[r2SCAN+rVV10] wurtzite AlN co-doped with B (4.17% of cation sites) and Lu (4.17% of cation sites), stress-free, one quasi-random Al44B2Lu2N48 cell, lowest unconstrained path found for polarization reversal in 48 formula units (remark: not checked against measurements): energy barrier to polarisation reversal, ΔEb = 80.5 meV per formula unit